amorphous-phase InGaZnO₄, O atom (bonded to 1 In, 2 Ga and 2 Zn; 3.04 Å from the defect) at interstitial H (charge -1; as H on metal; nearest metals Zn at 1.7 Å, Ga at 1.9 Å, In at 3.0 Å, In at 3.3 Å and Zn at 3.4 Å) | r2SCAN (remark: such values missed their lab check; a learned potential made the glass; usually not the lowest form at this charge) | electric quadrupole coupling constant C_Q of the O-17 nucleus 2.31 MHz | η_Q 0.38